## SnSiO4 [Cmmm], +2.4% biaxial strain in the (010) plane
GGA-PBEsol results
energy relative to the unstrained structure: 23.68 meV per atom
average in-plane stress (σxx + σyy)/2 (tensile > 0): 15.36 GPa

## spinel CoRh2O4, -0.75% biaxial strain parallel to (001)
PET-OMat-S (machine-learned potential) results
energy relative to the unstrained structure: 0.741 meV per atom
average in-plane stress (σxx + σyy)/2 (tensile > 0): -1.412 GPa

## Nb3ZrO8 [I-42m], -0.75% biaxial strain in the (110) plane
MACE-MPA-0 (machine-learned potential) results
energy relative to the unstrained structure: -3.371 meV per atom
average in-plane stress (σxx + σyy)/2 (tensile > 0): 1.178 GPa

## HfTiSi2 [P21/m], -1.6% axial strain in the [100] direction
PET-OMAD-S (machine-learned potential) results
energy relative to the unstrained structure: 3.428 meV per atom
uniaxial stress (tension positive): -4.464 GPa

## cubic LaAlO3 [Pm-3m], -0.8% biaxial strain parallel to (001)
PET-MAD-S 1.6 (machine-learned potential) results
energy relative to the unstrained structure: 1.664 meV per atom
average in-plane stress (σxx + σyy)/2 (tensile > 0): -3.162 GPa

## MgAg2 [Immm], -2.25% uniaxial deformation along [001], cell otherwise fixed
PET-MAD-S 1.6 (machine-learned potential) results
energy relative to the unstrained structure: 3.127 meV per atom
uniaxial stress (tension positive): -2.625 GPa

## PbZrO3 [Cmcm], +2.4% axial strain in the [100] direction
GGA-PBEsol results
energy relative to the unstrained structure: 5.442 meV per atom
uniaxial stress (tension positive): 5.272 GPa

## rock-salt PbTe, +2.4% axial strain in the [001] direction
GGA-PBE results
energy relative to the unstrained structure: 6.394 meV per atom
uniaxial stress (tension positive): 2.257 GPa

## PdNiSi2 [Pmn21], -1.5% uniaxial strain along [010]
SevenNet-0 (machine-learned potential) results
remark: doubtful: it relaxed to a cell whose proportions differ from the given one's by over 8%
energy relative to the unstrained structure: 0.874 meV per atom
uniaxial stress (tension positive): -1.355 GPa

## GaAlO3 [Cm], +1% biaxial strain parallel to (100)
PET-OMat-S (machine-learned potential) results
energy relative to the unstrained structure: 1.652 meV per atom
average in-plane stress (σxx + σyy)/2 (tensile > 0): 2.550 GPa

## HfTa2Si6 [C222], (010)-plane biaxial strain: +2.4%, cell clamped out of plane
PET-OMat-S (machine-learned potential) results
energy relative to the unstrained structure: 22.31 meV per atom
average in-plane stress (σxx + σyy)/2 (tensile > 0): 9.264 GPa

## 2H-CrSe2, +1% biaxial strain parallel to (0001)
rev-vdW-DF2 results
energy relative to the unstrained structure: 2.263 meV per atom
average in-plane stress (σxx + σyy)/2 (tensile > 0): 1.966 GPa

## TiTaCo6 [P4/mmm], +1% axial strain in the [100] direction
PET-OMat-S (machine-learned potential) results
energy relative to the unstrained structure: 0.592 meV per atom
uniaxial stress (tension positive): 1.642 GPa

## alpha-Si3N4 [P31c], +0.5% biaxial strain parallel to (0001)
GGA-PBE results
energy relative to the unstrained structure: 0.764 meV per atom
average in-plane stress (σxx + σyy)/2 (tensile > 0): 2.356 GPa

## WS3 [Pm-3m], +1.5% biaxial strain in the (001) plane
r²SCAN results
remark: doubtful
energy relative to the unstrained structure: 7.883 meV per atom

## Sc3AlN4 [R-3m], +0.75% biaxial strain parallel to (10-10)
GGA-PBE results
energy relative to the unstrained structure: 1.700 meV per atom
average in-plane stress (σxx + σyy)/2 (tensile > 0): 3.345 GPa